AuRhV<sub>2</sub> (space group P4/mmm, #123)
functional: r²SCAN
unscreened intraband plasma energy: 4.47 eV
minimum unscreened ħω_p over polarizations: 4.17 eV
energy of the lowest plasmon mode: 11.81 eV
solar absorptance α<sub>s</sub> (opaque): 38 %
visible light transmittance of a 10 nm film: 13 %
spectral width of the hyperbolic regime: 0.00 eV

Cu<sub>2</sub>TiZr<sub>3</sub> (space group P4mm, #99)
functional: r²SCAN
Ti-site V<sub>zz</sub>: 1.23 ×10²¹ V/m²
quadrupole asymmetry parameter for titanium: 0.00
abs(C<sub>Q</sub>) for Ti: 7.36 MHz
position of the highest-frequency peak in the titanium NQR spectrum: 1.58 MHz

SnSc<sub>4</sub>SbO (space group Cmcm, #63)
functional: r²SCAN
interband ε<sub>2</sub> at 3 eV: 11
interband ε<sub>2</sub> at 5 eV: 9.8

PbAg<sub>2</sub>F<sub>4</sub> (space group I4<sub>1</sub>/amd, #141)
functional: HSE
computed energy gap: 3.94 eV

C16H12O2 (space group P21)
functional: r²SCAN+rVV10
bandgap pressure coefficient α<sub>P</sub>: -83.9 meV/GPa
computed band gap volume deformation potential: 1.05 eV
computed change in the smallest direct energy gap per unit volumetric strain: 0.72 eV
inverse volume compressibility: 12.5 GPa

Zn<sub>2</sub>CaCs<sub>2</sub>S<sub>4</sub> (space group C2/m, #12)
functional: r²SCAN+rVV10 shifted to the HSE06 gap
long-wavelength refractive index: 2.10
ε<sub>inf</sub>: 4.42
n at 589 nm: 2.18
birefringence in the long-wavelength limit: 0.053
birefringence at 589 nm: 0.059
Abbe number V<sub>d</sub>: 21

Sn<sub>4</sub>PdIr<sub>2</sub> (space group R-3m, #166)
functional: r²SCAN
spectral reflectance R(λ) at 450 nm: 51 %
spectral reflectance R(λ) at 550 nm: 49 %
spectral reflectance R(λ) at 633 nm: 52 %
spectral reflectance R(λ) at 650 nm: 53 %

Al<sub>4</sub>Y<sub>4</sub>O<sub>11</sub> (space group Pm, #6)
functional: r²SCAN
average electron effective mass: 2.20 m_0

SrRhGa2 (space group Cmcm)
functional: r²SCAN
shortest Rh–Ga bond length: 2.55 Å
shortest Sr–Rh bond length: 3.02 Å

In<sub>2</sub>BiTeO<sub>8</sub> (space group Cmmm, #65)
functional: r²SCAN
Bi 6s PDOS at E<sub>F</sub> (states/eV/Bi atom): 0.32
Bi 6p PDOS at E<sub>F</sub> (states/eV/Bi atom): 0.011
In 5s PDOS at E<sub>F</sub> (states/eV/In atom): 0.007
In 5p PDOS at E<sub>F</sub> (states/eV/In atom): 0.013
Te 5s PDOS at E<sub>F</sub> (states/eV/Te atom): 0.009
Te 5p PDOS at E<sub>F</sub> (states/eV/Te atom): 0.001

RbNaPdF6 (space group P312)
functional: r²SCAN
Rb-site V<sub>zz</sub>: -3.73 ×10²¹ V/m²
quadrupole asymmetry parameter for rubidium: 0.00
abs(C<sub>Q</sub>) for Rb: 12.1 MHz
position of the highest-frequency peak in the rubidium NQR spectrum: 6.03 MHz
Na-site V<sub>zz</sub>: 0.83 ×10²¹ V/m²
quadrupole asymmetry parameter for sodium: 0.00

C<sub>3</sub>H<sub>9</sub>Cl<sub>3</sub>MnN<sub>2</sub>O<sub>2</sub> (space group Pca2<sub>1</sub>, #29)
functional: r²SCAN+U+rVV10
bulk modulus B: 20 GPa

IrZrSc<sub>2</sub> (space group Pnma, #62)
functional: r²SCAN
reflectance trough wavelength: 430 nm
dip reflectance: 41 %

SnY<sub>2</sub>S<sub>4</sub> (space group C2/m, #12)
functional: r²SCAN+rVV10
elastic stiffness C44: 27.2 GPa
elastic stiffness C55: 27.0 GPa
elastic stiffness C66: 23.4 GPa
elastic stiffness C15: 0.2 GPa
elastic stiffness C25: -2.8 GPa
elastic stiffness C35: 0.0 GPa

C12H11ClO (space group Cc)
functional: r²SCAN+rVV10
average electron effective mass: 2.50 m_0

C<sub>6</sub>H<sub>5</sub>ClN<sub>6</sub> (space group Pc, #7)
functional: r²SCAN+rVV10
Cl 3p PDOS per atom integrated over occupied states: 5.1
Cl 3p-band center vs. VBM (occupied states): -3.18 eV